Calculated properties

At the B3LYP-D4/C-PCM level, the first intermediate in the aqueous cleavage of the Si-O bond of Si(CH3)F2-OSiH3 (a cluster model of a low-k organosilicate) by H3PO4 (3 further explicit waters, etchant at 1 mol/L, associative path; at this point: adduct) shows an internuclear distance of the scissile Si–O bond to the leaving group of 1.670 Å.

At the B3LYP-D4/C-PCM level, the second intermediate in the aqueous cleavage of the Si-O bond of Si(CH2OH)(OH)2-OSiH3 (a cluster model of a low-k film or a silane's monolayer) by H3PO4 (3 further explicit waters, etchant at 1 mol/L, associative path; at this point: adduct) shows an internuclear distance of the scissile Si–O bond to the leaving group of 1.950 Å.

At the B3LYP-D4/C-PCM level, the second transition state in the aqueous cleavage of the Si-O bond of Si(OH)F2-OSiH3 (a cluster model of SiO2) by OH⁻ (no further explicit waters, etchant at 1 mol/L, associative path; at this point: Si-O breaks) shows an internuclear distance of the scissile Si–O bond to the leaving group of 2.563 Å and an absolute value of the imaginary frequency of 138 cm^-1.

At the B3LYP-D4/C-PCM level, the second intermediate in the aqueous cleavage of the Si-O bond of Si(NH2)2(OH)-OSiH3 (a cluster model of silicon oxynitride) by H2F3⁻ (3 further explicit waters, etchant at 1 mol/L, associative path; at this point: adduct) shows an internuclear distance of the scissile Si–O bond to the leaving group of 1.645 Å, a length of the new Si-F bond of 1.644 Å and an entering group–reaction centre–leaving group bond angle of 115 deg.

At the ωB97X-V level, the reactant complex of the gas-phase ligand exchange Ni(acac)2 + SiH2I2 → Ni(acac)I + SiH2IOC(CH3)(CHC(CH3)(O)) (triplet; acac: acetylacetonate) shows a r_Si–O (bond formed during the reaction) of 2.92 Å and a MBO of the Si–O bond that forms in the reaction of 0.05.

At the B3LYP-D4/C-PCM level, the SiGe cluster model SiH(GeH₃)₂-OH in the intermediate state of its Si–O bond-breaking reaction with HF in water (3 further explicit waters, etchant at 1 mol/L, associative path; at this point: adduct) shows an internuclear distance of the scissile Si–O bond to the leaving group of 1.725 Å, a length of the new Si-F bond of 1.785 Å and an entering group–reaction centre–leaving group bond angle of 86 deg.

According to B3LYP-D4/C-PCM, the first transition state in the aqueous cleavage of the Si-O bond of Si(OH)3-OH by water (helped by NH4⁺) (3 further explicit waters, etchant at 1 mol/L, associative path; at this point: Si-O forms and H transfer) has an internuclear distance of the scissile Si–O bond to the leaving group of 1.688 Å, an absolute value of the imaginary frequency of 352 cm^-1, a bond-forming Si–O distance of 1.875 Å and a ∠(incoming group···central atom–leaving group) of 85 deg.

According to B3LYP-D4/C-PCM, the second transition state in the aqueous cleavage of the Si-O bond of Si(OH)2F-OSi(OH)3 (a cluster model of SiO2) by H3PO4 (no further explicit waters, etchant at 1 mol/L, associative path; at this point: H transfer) has an internuclear distance of the scissile Si–O bond to the leaving group of 1.832 Å and an absolute value of the imaginary frequency of 639 cm^-1.

At the ωB97X-D3(BJ) level, an intermediate of the gas-phase ligand exchange Rh(acac)(cod) + SiH2Cl2 → RhH(cod) + SiHCl2OC(CH3)(CHC(CH3)(O)) (singlet, whose only reacting bonds are the old Rh-O and the new Rh-H, off the path; acac: acetylacetonate, cod: 1,5-cyclooctadiene) shows a r_Si–O (bond formed during the reaction) of 2.97 Å and a MBO of the Si–O bond that forms in the reaction of 0.00.

At the B3LYP-D4/C-PCM level, the second intermediate in the aqueous cleavage of the Si-O bond of Si-OH at a bridgehead of the cage Si(OSiH2O)3SiH (a cluster model of SiO2) by water (3 further explicit waters, in pure water, associative path; at this point: adduct) shows an internuclear distance of the scissile Si–O bond to the leaving group of 1.707 Å.

At the B3LYP-D4/C-PCM level, the intermediate in the aqueous cleavage of the Si-O bond of Si(OH)2-O in the ring Si(OH)2O(SiH2O) (a cluster model of strained SiO2) by H2F3⁻ (3 further explicit waters, etchant at 1 mol/L, associative path; at this point: adduct) shows an internuclear distance of the scissile Si–O bond to the leaving group of 1.844 Å, a length of the new Si-F bond of 1.698 Å and an entering group–reaction centre–leaving group bond angle of 173 deg.

According to B3LYP-D4/C-PCM, the first intermediate along the pathway for aqueous Si–O cleavage by H₃PO₄ in SiO₂ modeled as the Si(OH)F₂-OSiH₃ cluster (4 further explicit waters, etchant at 1 mol/L, associative path; at this point: adduct) has an internuclear distance of the scissile Si–O bond to the leaving group of 1.644 Å.

At the B3LYP-D4/C-PCM level, the first transition state in the aqueous cleavage of the Si-O bond of Si(OH)F2-OH by HO2⁻ (keeping its O-O bond) (3 further explicit waters, etchant at 1 mol/L, associative path; at this point: Si-O forms) shows an internuclear distance of the scissile Si–O bond to the leaving group of 1.611 Å, an absolute value of the imaginary frequency of 86 cm^-1, a bond-forming Si–O distance of 2.782 Å and a ∠(incoming group···central atom–leaving group) of 74 deg.

According to ωB97X-D3(BJ), the gas-phase formation of SiH₂IOCH₂CH₃ and HI from SiH₂I₂ and CH₃CH₂OH by protonolysis has a length of the newly formed Si–O bond in the first product of 1.63 Å, a Mayer bond index for the Si-O bond formed in the first product of 1.21, a Si Hirshfeld charge (first product) of 0.36 e, a r_H–I (new bond in product 2) of 1.61 Å and a Mayer bond order of the second product's new hydrogen–iodine bond of 0.99.

According to B3LYP-D4/C-PCM, the first intermediate along the pathway for aqueous Si–O cleavage by H₃PO₄ in SiO₂ modeled as the SiF₃-OSiH₃ cluster (4 further explicit waters, etchant at 1 mol/L, associative path; at this point: adduct) has an internuclear distance of the scissile Si–O bond to the leaving group of 1.641 Å.

According to B3LYP-D4/C-PCM, the third intermediate in the aqueous cleavage of the Si-O bond of Si-OH at a corner of the cage Si4O6, whose other corners bear H (a cluster model of SiO2) by water (3 further explicit waters, in pure water, associative path; at this point: adduct) has an internuclear distance of the scissile Si–O bond to the leaving group of 1.869 Å.